the reactant complex of the gas-phase protolysis Ir(acac)(cod) + HN(CH3)2 → Ir(N(CH3)2)(cod) + Hacac, singlet; Hacac: acetylacetone (enol), acac: acetylacetonate, cod: 1,5-cyclooctadiene by ωB97X-D3(BJ) -> H-O distance (bond that the reaction forms) 2.53 Å, H-O Mayer bond order (bond that the reaction forms) 0.00